Task: estimate the PBE result for a neutral vacancy on the indium sublattice (site 1 of 3) in In3ScO6 (R3, rhombohedral) (30-atom simulation cell).
Answer: average outward breathing displacement of the defect's nearest neighbours 0.249 Å and maximum host-atom displacement 0.319 Å

Task: estimate the PBEsol result for a neutral vacancy on the mercury sublattice (next to 1 Se and 3 Te) in Hg2CdSeTe2 (P3m1, trigonal) (24-atom simulation cell).
Answer: average outward breathing displacement of the defect's nearest neighbours -0.293 Å and maximum host-atom displacement 0.294 Å

Q: What does PBE+D3(BJ) give for neutral antisite sulfur on the selenium sublattice (site 1 of 2) in WSeS (C2/m, monoclinic) (24-atom simulation cell)?
A: The average outward breathing displacement of the defect's nearest neighbours is -0.021 Å and the maximum host-atom displacement is 0.028 Å.

Q: What does r²SCAN give for a neutral Ta vacancy in NaTaN2 (R-3m) (28-atom cell)?
A: The average outward breathing displacement of the defect's nearest neighbours is 0.196 Å and the maximum host-atom displacement is 0.201 Å.

Q: What does PBE give for neutral antisite arsenic on the indium sublattice (site 2 of 2) in GaInAs2 (P3m1, trigonal) (32-atom simulation cell)?
A: The average outward breathing displacement of the defect's nearest neighbours is -0.013 Å and the maximum host-atom displacement is 0.035 Å.

Q: What does PBE give for neutral antisite nickel on the iron sublattice in NiCoFe (P3m1, trigonal) ((0001)-oriented, in-plane biaxial strain of +1.5%, supercell size 27 atoms)?
A: The average outward breathing displacement of the defect's nearest neighbours is -0.011 Å and the maximum host-atom displacement is 0.019 Å.

Task: estimate the PBEsol result for a neutral vacancy on the tantalum sublattice in Mo2TaB6 (P6/mmm, hexagonal) (36-atom simulation cell).
Answer: average outward breathing displacement of the defect's nearest neighbours -0.057 Å and maximum host-atom displacement 0.058 Å

Q: What does PBEsol give for a neutral vacancy on the barium sublattice in cubic TiBaO3 (Pm-3m, cubic) (35-atom simulation cell)?
A: The average outward breathing displacement of the defect's nearest neighbours is 0.039 Å and the maximum host-atom displacement is 0.083 Å.

Task: estimate the PBEsol result for a neutral vacancy on the tellurium sublattice in PtTe (R-3m, rhombohedral) (28-atom simulation cell).
Answer: average outward breathing displacement of the defect's nearest neighbours -0.005 Å and maximum host-atom displacement 0.233 Å

Task: estimate the PBE result for a neutral vacancy on the aluminum sublattice in AlInO3 (C2/m, monoclinic) (30-atom simulation cell).
Answer: average outward breathing displacement of the defect's nearest neighbours 0.165 Å and maximum host-atom displacement 0.326 Å

Task: estimate the PBE result for neutral antisite indium on the aluminum sublattice (site 2 of 2) in Al5Ga2InN8 (P-42m, tetragonal) (32-atom simulation cell).
Answer: average outward breathing displacement of the defect's nearest neighbours 0.198 Å and maximum host-atom displacement 0.200 Å

Task: estimate the PBE result for neutral antisite silicon on the germanium sublattice (site 6 of 8) in SnSi3Ge4 (P1, triclinic) (32-atom simulation cell).
Answer: average outward breathing displacement of the defect's nearest neighbours -0.041 Å and maximum host-atom displacement 0.046 Å

Q: What does PBEsol give for a neutral Ni vacancy (next to 2 Co, 2 Fe, 2 Mn and 6 Ni) in MnFeCoNi5 (P4/mmm) (32-atom cell)?
A: The average outward breathing displacement of the defect's nearest neighbours is -0.025 Å and the maximum host-atom displacement is 0.070 Å.

Task: estimate the LDA result for a neutral vacancy on the gallium sublattice in AlGaInAs3 (Pmm2, orthorhombic) (24-atom simulation cell).
Answer: average outward breathing displacement of the defect's nearest neighbours -0.312 Å and maximum host-atom displacement 0.558 Å

Q: What does PBEsol give for a neutral vacancy on the nitrogen sublattice (site 2 of 3) in Al2GaN3 (Cmc21, orthorhombic) (48-atom simulation cell)?
A: The average outward breathing displacement of the defect's nearest neighbours is -0.054 Å and the maximum host-atom displacement is 0.129 Å.

Task: estimate the PBE result for a neutral vacancy on the palladium sublattice in L12 Au3Pd (32-atom simulation cell).
Answer: average outward breathing displacement of the defect's nearest neighbours -0.032 Å and maximum host-atom displacement 0.032 Å

Task: estimate the PBE result for a neutral vacancy on the lithium sublattice in BiLiF6 (R-3, rhombohedral) (32-atom simulation cell).
Answer: average outward breathing displacement of the defect's nearest neighbours 0.062 Å and maximum host-atom displacement 0.087 Å

Q: What does r²SCAN give for a neutral vacancy on the oxygen sublattice (site 2 of 6) in Mn2CaSi4O12 (C2, monoclinic) (38-atom simulation cell)?
A: The average outward breathing displacement of the defect's nearest neighbours is -0.217 Å and the maximum host-atom displacement is 0.301 Å.

Q: What does r²SCAN give for neutral antisite yttrium on the lead sublattice in half-Heusler PbAuY (24-atom simulation cell)?
A: The average outward breathing displacement of the defect's nearest neighbours is -0.128 Å and the maximum host-atom displacement is 0.128 Å.

Task: estimate the PBEsol result for a neutral vacancy on the manganese sublattice in MnS (R-3m, rhombohedral) (28-atom simulation cell).
Answer: average outward breathing displacement of the defect's nearest neighbours 0.110 Å and maximum host-atom displacement 0.139 Å

Task: estimate the r²SCAN result for a neutral vacancy on the magnesium sublattice (site 1 of 2) in ZnMg5O6 (P31m, trigonal) (36-atom simulation cell).
Answer: average outward breathing displacement of the defect's nearest neighbours 0.218 Å and maximum host-atom displacement 0.263 Å

Q: What does PBEsol give for a neutral vacancy on the chlorine sublattice in NiCsCl3 (P63/mmc, hexagonal) (30-atom simulation cell)?
A: The average outward breathing displacement of the defect's nearest neighbours is 0.115 Å and the maximum host-atom displacement is 0.157 Å.

Q: What does PBEsol give for a neutral vacancy on the niobium sublattice (site 1 of 4) in Nb4TaHfN6 (Amm2, orthorhombic) (24-atom simulation cell)?
A: The average outward breathing displacement of the defect's nearest neighbours is 0.079 Å and the maximum host-atom displacement is 0.085 Å.

Q: What does PBE give for a neutral vacancy on the silicon sublattice (site 5 of 5) in SnSi5Ge6 (Pm, monoclinic) (24-atom simulation cell)?
A: The average outward breathing displacement of the defect's nearest neighbours is -0.099 Å and the maximum host-atom displacement is 0.360 Å.

Q: What does r²SCAN give for a neutral vacancy on the zinc sublattice in Zn4TeSe3 (P-43m, cubic) (32-atom simulation cell)?
A: The average outward breathing displacement of the defect's nearest neighbours is -0.113 Å and the maximum host-atom displacement is 0.231 Å.

Q: What does r²SCAN give for a neutral vacancy on the aluminum sublattice in alumotantite (TaAlO4) (48-atom simulation cell)?
A: The average outward breathing displacement of the defect's nearest neighbours is 0.176 Å and the maximum host-atom displacement is 0.219 Å.

Q: What does PBEsol give for a neutral vacancy on the iron sublattice (next to 4 As, 4 Fe and 1 Sb) in Fe4SbAs (P4mm, tetragonal) (24-atom simulation cell)?
A: The average outward breathing displacement of the defect's nearest neighbours is -0.039 Å and the maximum host-atom displacement is 0.212 Å.

Q: What does PBEsol give for a neutral Na vacancy (next to 3 Cl and 1 P) in K4Na4AsPCl2 (Pm) (24-atom cell)?
A: The average outward breathing displacement of the defect's nearest neighbours is 0.310 Å and the maximum host-atom displacement is 0.391 Å.

Q: What does PBE+D3(BJ) give for a neutral vacancy on the molybdenum sublattice (site 1 of 2) in Mo3WSe8 (P-6m2, hexagonal) (36-atom simulation cell)?
A: The average outward breathing displacement of the defect's nearest neighbours is -0.028 Å and the maximum host-atom displacement is 0.028 Å.

Q: What does PBE give for a neutral vacancy on the aluminum sublattice in GaAl2La3O9 (P-3m1, trigonal) (45-atom simulation cell)?
A: The average outward breathing displacement of the defect's nearest neighbours is 0.134 Å and the maximum host-atom displacement is 0.342 Å.

Task: estimate the r²SCAN result for a neutral vacancy on the aluminum sublattice in GaAlNb6 (Pm-3, cubic) (32-atom simulation cell).
Answer: average outward breathing displacement of the defect's nearest neighbours 0.015 Å and maximum host-atom displacement 0.023 Å

Task: estimate the PBEsol result for neutral antisite phosphorus on the indium sublattice (site 1 of 2) in AlIn3P4 (P-4m2, tetragonal) (32-atom simulation cell).
Answer: average outward breathing displacement of the defect's nearest neighbours -0.122 Å and maximum host-atom displacement 0.124 Å